First-principles data

formula	functional	result
B-for-Si substitution in layer 1 of a-Ti0.50Si0.50/Si interface sample 4 (site 1, NN: 1 Ti + 4 Si)	r2SCAN	dopant-induced volume change ΔV -11.9 Å3; energy change remaining after removal of the dopant -5e-05 eV; absolute value of the volume change that persists after the dopant is removed 0.0039 Å3
the insertion of GeH(NH2) into FH2Si-Cl	MP2 (PySCF, basis: jun-cc-pV(Q+d)Z)	net energy change from reactants to products -55.37 kJ mol⁻¹
Si diffusion via the O–Si⁴⁺–O path around site 22 of a rough SiO2/Si(001) interface (∠Si–O–Si = 145°, 130°)	r²SCAN (CP2K, on a learned potential's structure)	formation energy with the atom's chemical potential taken in crystalline Si 4.63 eV
the insertion of GaH into FH2Si-NH2	ωB97M-V (Psi4)	insertion TS energy relative to isolated reactants 73.56 kJ mol⁻¹
Sb-for-Si substitution in layer 3 of a-Ti0.50(Si,Ge)0.50/Si0.5Ge0.5 interface sample 1 (site 1, NN: 2 Ge + 2 Si)	HSE06 + spin-orbit coupling	dopant segregation energy referenced to the bulk -0.5 eV; ΦBn shift -0.648 eV
silicon atom jump along the Si³⁺–O–C linkage (carbon occupying the Si⁴⁺ site) at a +4.0% strained SiO2/Si(110) interface (model D, crossing no. 32, Si–O–Si bond angle of 178°)	HSE06 (VASP, on relaxed structures, arrangements: 3)	formation energy with the atom's chemical potential taken in crystalline Si 2.40 eV
Ga impurity occupying Si site 4 in the amorphous Ti0.50Si0.50 contact film on Si (sample 15, neighbouring atoms: 6 Ti and 2 Si)	HSE06 (our DFT code, unrelaxed, k points: 2)	dopant segregation energy referenced to the bulk -0.91 eV; ΦBn shift -0.001 eV
O–Ge_Si–O hop of P at Si(001)/SiO2 (model A, site 28, Ge at the Si⁴⁺ position, θ(Si–O–Si) = 148°, 148°)	HSE06 (VASP, on relaxed structures, arrangements: 3, test path: True)	migration energy 1.61 eV
Σ17(530) Cu GB (variant 2) with O_i in void 1	r2SCAN	grain boundary segregation energy per defect -1.02 eV; grain boundary energy (GBE) 0.869 J/m²; grain boundary excess volume 0.628 Å; specific resistance 0.502 fΩ m²
oxygen on Rh(111) at +2% strain	r²SCAN (our DFT code, four layers)	energy of adsorption of oxygen at 1/4 ML surface coverage -2.18 eV
As-on-Ge substitutional defect in the amorphous Ti0.62(Si,Ge)0.38 overlayer on Si0.5Ge0.5 (contact sample 1, site 7, neighbouring atoms: 8 Ti and 1 Si)	r²SCAN (VASP, relaxed)	dopant segregation energy referenced to the bulk -1.37 eV; ΦBn shift 0.011 eV; dopant-induced volume change ΔV -0.729 Å3
Σ5 (100) twist grain boundary in Cu with a vacancy at the loose site	r²SCAN (our DFT code, on a learned potential's structure, grain ang: 14, mesh ang: 67, relaxed ang: 9)	grain boundary segregation energy per defect -0.702 eV; grain boundary energy (GBE) 1.065 J/m²